Task: estimate the DFT (r2SCAN) result for IrZnB (P21/m, monoclinic).
Answer: states at Fermi level with spin-orbit coupling 0.31 per eV per atom and cohesive energy with spin-orbit coupling 4.96 eV/atom